Computed values

double perovskite strontium magnesium tungstate (I4/m), Sr vacancy, at the allowed chemical potentials that minimize its formation energy; r²SCAN with HSE06 band edges (remark: further charges may be stable); E_form (E_F at midgap) 1.25 eV
KBi2CuS4 (Cmc21), interstitial S, in the growth that favours it most; r²SCAN with HSE06 band edges (remark: further charges may be stable); E_form (E_F at midgap) 1.23 eV